{"compound": "Ba₃Mg₂Sb₄", "space_group": "C2/m", "method": "r2SCAN+rVV10", "average Ba vibrational frequency ωav [1/cm]": 78, "average Mg vibrational frequency ωav [1/cm]": 210, "average Sb vibrational frequency ωav [1/cm]": 96}
{"compound": "CaLa₂HfO₆", "space_group": "P2₁/c", "method": "DFT-r2SCAN", "average Ca vibrational frequency ωav [1/cm]": 258, "average La vibrational frequency ωav [1/cm]": 128, "average Hf vibrational frequency ωav [1/cm]": 161, "average O vibrational frequency ωav [1/cm]": 373}